DFT results

Q: What does MACE-MPA-0 (machine-learned potential) give for the CdO (001) surface in Fm-3m, no. 225 (film thickness 21.2 Å)?
A: The E_surf is 0.5 J m-2.
In experiments on CdO (Fm-3m), the mean surface energy is 0.5 J/m² (rough surface enthalpy from heat of dissolution of powder, heat of solution calorimetry).

Task: estimate the DFT (PBEsol) result for the (001) surface of ReSTe in F-43m (15.0 Å film).
Answer: E_surf 0.6 J m-2